First-principles data

* Σ51 (117)[1-10] symmetric tilt grain boundary in fcc Ag: r2SCAN meta-GGA (remark: this method missed its lab check) grain boundary formation energy 0.443 J/m², excess volume per unit area 0.30 angstrom
* aqueous-phase [BiCl(H<sub>2</sub>O)<sub>7</sub>]2+, spin singlet, dodecahedral coordination: B3LYP-D4/C-PCM with 12 explicit outer waters mean distance from bismuth to the coordinated chlorine atoms 2.774 angstrom, average Bi–O<sub>w</sub> bond distance 2.567 angstrom, number of solute–H···OH₂ hydrogen bonds to the outer waters 13, number of hydrogen bonds accepted from outer-sphere water molecules 7
* the aqueous cleavage of the Ge-H bond of GeF3-H by F⁻, 3 further explicit waters, etchant at 1 mol/L, associative path: PBE0-D3(BJ)/SMD//B3LYP-D4 (remark: this method missed its lab check; the change with temperature is unreliable; ωB97M-V's barriers for Ge and SiGe are far above those from measured etch rates) per-bond log10 TST rate (rate in s⁻¹) for 1 M etchant at T = 80 °C -0.1
* HfO<sub>2</sub> (polar orthorhombic Pca2₁) doped with Bi on 6.25% of the cation sublattice and charge-balanced by vacancies on 1.56% of O sites, zero stress, single Hf<sub>30</sub>Bi<sub>2</sub>O<sub>63</sub> SQS cell, homogeneous polarization switching with polar and spacer layers interchanged: DFT (PBEsol) (remark: the same calculation in r2SCAN+rVV10 missed its lab check; real films switch at far lower fields) E<sub>c</sub> (intrinsic, max. path slope, forward) 14.2 MV/cm, intrinsic coercive field from the maximum slope of the switching path, backward 10.8 MV/cm
* Pca2_1 HfO<sub>2</sub> (010) slab in vacuum (6 cation layers), unpassivated film, in-plane lattice biaxially strained by +3%, c is the polar axis: PBEsol on r2SCAN+rVV10 geometries (remark: not checked against measurements; it may have no barrier to the lower form; only metastable) surface energy σ (mean of both faces, relative to the equally strained crystal) 1.8 J/m², ΔE vs. unstrained bulk m-phase (P21/c) 637.8 meV per cation, absolute electrostatic potential energy difference between the vacuum regions on either side of the slab 0.00 eV
* GaN (gallium(III) nitride), interstitial H diffusion, path: the lowest for long-range travel within one plane, charge +1: r2SCAN meta-GGA (remark: not checked against measurements) migration barrier 1.01 eV
* gas-phase ligand exchange between ReF<sub>6</sub> and Al(CH<sub>3</sub>)<sub>3</sub> to form Re(CH<sub>3</sub>)F<sub>5</sub> and Al(CH<sub>3</sub>)<sub>2</sub>F: r2SCAN-D4//ωB97X-D3(BJ) (remark: not checked against measurements; strong spin-orbit coupling is left out) activation enthalpy at 298 K relative to the separated reactants on the doublet surface 3.1 kJ/mol
* amorphous In-Ga-Zn-O (In:Ga:Zn = 1:1:2), metal atom (of those within 4 Å) whose 1s level changes most at an O vacancy (charge +2): HSE06 ΔSCF on r2SCAN geometries (remark: not checked against measurements; a learned potential made the glass; some sites include a lasting rearrangement of the glass) 1-sigma scatter of the Zn 2p core-electron binding energy shift (ΔCEBE) across 9 sites where the atom concerned is zinc 0.17 eV
* gas-phase reaction WO(OiPr)4 → WO(OH)(OiPr)3 + propene: transition-state theory on ωB97M-V//PBE0-D3(BJ) (remark: not checked against measurements) log10 of the high-pressure-limit rate constant in s⁻¹ at 200 °C -10.9, log10 of the high-pressure-limit rate constant in s⁻¹ at 300 °C -6.6, log10 of the high-pressure-limit rate constant in s⁻¹ at 400 °C -3.6
* Si (silicon), Sb-vacancy pair (SbSi–VSi), charge -2, spin 1/2, about D3d symmetry, nucleus: Si with 4 Si at 2.36 to 2.38 Å, 3.95 Å from the atom with the most spin, mean of 6 alike: HSE06 hybrid DFT (remark: probably depends on the cell's size; sensitive to the k-mesh) spin density integrated over the atom's Voronoi cell 0.011 electrons, s contribution to the site's PAW-sphere spin magnetisation 0.001 electrons, integrated p spin density inside the atomic PAW sphere 0.003 electrons, N<sub>d</sub>↑ − N<sub>d</sub>↓ in the atom's PAW sphere 0.001 electrons
* diffusion of the Si self-interstitial along the (110) twin boundary in MnP-type NiSi: DFT (PBEsol) (remark: not checked against measurements; the defect's lowest form includes an antisite, and might come apart; a path might leave an antisite behind; may depend on the cell's width) migration energy along [1-10] 1.16 eV, minimum migration barrier over directions, relative to the bulk value 0.02 eV, migration barrier in the easiest direction minus the bulk's, plus the segregation energy -0.53 eV
* cleavage of the CFClBr–F bond in gas-phase CF<sub>2</sub>ClBr: PBE0-D3(BJ)//ωB97X-D3(BJ) (remark: not checked against measurements) bond dissociation energy at 0 K 4.71 eV
* added Mo atom in a-W<sub>2</sub>C, relaxation started from the biggest holes in the network, averaged over sites: PBEsol on r2SCAN geometries (remark: not checked against measurements; a learned potential made the glass) solution energy relative to bulk Mo 0.65 eV
* Si<sub>2</sub>H<sub>6</sub>* → SiH<sub>3</sub>SiH<sub>2</sub>* + H* on Si-terminated HfSi(210) (b < c < a): rev-vdW-DF2 Si-H bond length in the transition state (breaking bond) 2.06 angstrom, ν‡ (magnitude of the imaginary frequency, fixed slab) 639 cm⁻¹, net atomic Bader charges summed over the adsorbate in the transition state -0.86 e, ZPVE correction to the forward barrier height -0.08 eV
* interstitial H in amorphous In-Ga-Zn-O with an In:Ga:Zn atomic ratio of 2:1:2, mean across samples: HSE06 + transition-state theory with r2SCAN prefactors (remark: a learned potential made the glass; the activation energy is too high, to judge by measurements) lg(D / cm² s⁻¹) at 100 °C, Fermi level at E<sub>C</sub>, with trapping at charge -1 -18.4, lg(D / cm² s⁻¹) at 200 °C, Fermi level at E<sub>C</sub>, with trapping at charge -1 -14.8, lg(D / cm² s⁻¹) at 300 °C, Fermi level at E<sub>C</sub>, with trapping at charge -1 -12.5, lg(D / cm² s⁻¹) at 400 °C, Fermi level at E<sub>C</sub>, with trapping at charge -1 -10.8
* β-Si3N4(0001) with 6.0 OH and 6.0 NH per nm², reaction O-H* + Hf(OtBu)4 → O-Hf(OtBu)3* + tBuOH (Hf(OtBu)4 = tetrakis(tert-butoxo)hafnium), 1.50 nm² cell: ωB97M-V//r2SCAN+rVV10 (remark: r2SCAN+rVV10 missed its lab check on barriers; the slab has a lower form) E<sub>a</sub> from the adsorbed state 0.35 eV, E<sub>TS</sub> − E(separated reactants) -0.84 eV